DFT results

At the the study of adsorption in HSE06 (starting from r2SCAN's structures) level, triclinic Bi1 O6 V1 Zn2 (102) (space group #2) shows a ΔE_ads(CO) at the HSE06 level of -0.23 eV.
At the the study of adsorption in HSE06 (starting from r2SCAN's structures) level, the (10-2) surface of CaFeF5 (space group P21/c) shows a ΔE_ads(CO) at the HSE06 level of -0.36 eV.
According to the study of adsorption in HSE06 (starting from r2SCAN's structures), the (001) surface of Zn2GeSe4 (space group I-42m) (slab: large) has a ΔE_ads(CO) at the HSE06 level of -0.21 eV.
At the the study of adsorption in HSE06 (starting from r2SCAN+rVV10's structures) level, monoclinic Cu1 I1 Te2 (001) (space group #14) shows a ΔE_ads(CO) at the HSE06 level of -0.03 eV.
According to the study of adsorption in HSE06 (starting from r2SCAN's structures), orthorhombic As1 P1 Sn1 Zn1 (001) (space group #24) has a ΔE_ads(CO) at the HSE06 level of -0.20 eV.
According to the study of adsorption in HSE06 (starting from r2SCAN's structures), cubic O3 Pa1 Tl1 (100) (space group #221) has a ΔE_ads(CO) at the HSE06 level of -0.30 eV.
According to the study of adsorption in HSE06 (starting from r2SCAN+rVV10's structures), monoclinic C3 Cs1 N3 Ni1 S3 (010) (space group #14) has a ΔE_ads(CO) at the HSE06 level of -0.08 eV.
At the the study of adsorption in HSE06 (starting from r2SCAN's structures) level, orthorhombic Ga1 In1 S2 Se1 (010) (space group #36) shows a ΔE_ads(CO) at the HSE06 level of 0.00 eV.
According to the study of adsorption in HSE06 (starting from r2SCAN's structures), orthorhombic germanium diselenide (110) (space group #43) has a ΔE_ads(CO) at the HSE06 level of -0.05 eV.
According to the study of adsorption in HSE06 (starting from r2SCAN's structures), the (001) surface of Hf4ZrN6 (space group Cmcm) has a ΔE_ads(CO) at the HSE06 level of -0.743 eV.
At the the study of adsorption in HSE06 (starting from r2SCAN's structures) level, zinc selenide (100) (slab: large) shows a ΔE_ads(CO) at the HSE06 level of -0.08 eV.
According to the study of adsorption in HSE06 (starting from r2SCAN+rVV10's structures), tetragonal Ag1 In1 Te4 Zn2 (100) (space group #82) (slab: large) has a ΔE_ads(CO) at the HSE06 level of -0.08 eV.